Calculated properties

crystal	space group	system	functional	remark	result
Ge5Si3	#8	aluminum-for-germanium substitution (Al(Ge)) (site 3 of 5), 1 of 20 replaced	DFT (PBE)	-	a 14.86 Å; lattice parameter b 3.973 Å; cell parameter along the c axis 6.894 Å; average nearest-neighbor distance at the 4-coordinate dopant site 2.455 Å; change in average atomic volume 0.211 %
α-WSi2	-	tantalum-for-tungsten substitution (Ta(W)), doped at 1 in 9, biaxially strained by -3.6% in the (001) plane	r2SCAN meta-GGA	-	density of states N(E) averaged over approximately EF ± 0.4 eV 0.157 states/eV per atom
CrB-type YbSi	Cmcm	(001) surface, 11.5 Å film	DFT (PBEsol)	-	work function φ 3.52 eV
VCo2Sn	Fm-3m	(110) surface, 4.2 Å film	DFT (PBEsol)	-	work function φ 4.69 eV
Rb2Sn2O3	#166	-	HSE06 hybrid DFT	-	calculated largest energy gap near the Fermi level 2.073 eV; calculated energy separation between the highest filled and lowest empty states 2.073 eV
AgCuIn4	#97	-	r²SCAN+D4	-	formation enthalpy -0.01 eV/atom
V3Mn(010) surface	#65	d_slab = 8.5 Å	DFT (PBE)	doubtful	average nearest-neighbor distance 2.449 Å; vertical distance between the film's topmost and bottommost nuclei 6.337 Å; shortest interatomic contact 2.412 Å
NbWS4	#59	neutral tungsten antisite on the niobium site (W(Nb)), 24-atom supercell	PBE+D3(BJ)	doubtful	density of states N(E) averaged over approximately EF ± 0.4 eV 0.338 states/eV per atom